Simulation summary

compound  case  method  remark  distance between the attacked Si and the leaving O [Å]  Si–Br distance (attacked atom to the molecule's Br) [Å]  distance of the transferred hydrogen atom from the molecule's bromine atom [Å]  separation between the departing oxygen and the hydrogen being transferred [Å]
regular-density glassy SiO$_2$ (structure created by bond switching)  reaction Si-O + HBr → Si-Br + H-O of one molecule with one Si-O bond, at one 1.64 Å bond picked for a low transition state, with the attacked Si bonded to 4 O, and the leaving O to 2 Si at an angle of 113° to the bond, in the product  r2SCAN+rVV10  the glass is a bond-switching model  3.51  2.26  2.07  0.97